| formula | symmetry | method | result |
|---|---|---|---|
| Y6Zn5Al | Cmmm | r²SCAN | formation energy -0.40 eV per atom |
| Ni2Ru2Ir | P21/m | r²SCAN | resistivity times mean free path along worst axis 13.5 ×10⁻¹⁶ Ω m² |
| HgGa₂I₂ | R3̄m | r2SCAN+rVV10 shifted to the HSE06 gap | refractive index at long wavelengths 3.50; electronic permittivity 12.3; refractive index at 589 nm 4.81; birefringence at long wavelengths 0.672; birefringence at 589 nm 1.556; onset of direct absorption at 1 per μm 1.78 eV |
| Lu₅Sn₃O | P6₃/mcm | r²SCAN | wavelength (dip in reflectance) 690 nm; reflectance (dip in reflectance) 42 % |